First-principles data

strontium tin oxide (SrSnO3) (space group Imma, #74), Si(Sn), x_Si = 8.33% / hybrid DFT (HSE06) / calculated largest gap near E_F: 3.415 eV / calculated gap between the highest occupied and lowest unoccupied levels: 3.415 eV [expt.: SrSnO3 (Pnma): optical gap = 3.88 eV (298 K, direct allowed, undoped sample, UV-visible absorption)]
LaZrTe3 (lanthanum zirconium telluride) (space group C2/m, #12), Ti(Zr), site fraction 1/6 / HSEsol / net magnetic moment of the simulation cell (spin only): 1.015 μ_B / maximum local spin moment: 1.383 μ_B
intermetallic SrMg2Au4Al(10-10) surface (space group R-3m, #166), 3.9 Å thick film / DFT (PBEsol) / electronic DOS in a window of about ±0.2 eV centered on the Fermi energy: 0.575 states/eV per atom
intermetallic La2Pd6Sn (space group P-3m1, #164) / hybrid DFT (HSE06) (remark: doubtful: it includes the strain energy of another functional's geometry) / E_f: -0.94 eV per atom
intermetallic AgZnGa(11-20) surface (space group P3m1, #156), 4.4 Å thick film / hybrid DFT (HSE06) (remark: doubtful: it includes the strain energy of another functional's geometry) / γ_surf: 0.75 J/m2
Ga2InP2Sb(0 1 0) surface (space group Cm, #8), 4.1 Å thick film / hybrid DFT (HSE06) / calculated min. direct gap: 2.394 eV
B2 RuTi (space group Pm-3m, #221), Na(Ti), site fraction 1/16 / MACE-MPA-0 (machine-learned potential) / substitution energy E_sub: 3.72 eV
LiF2H (space group R-3m), (10-10) surface, 4.3 Å film / PBEsol+D3(BJ) / γ_surf: 0.79 J/m2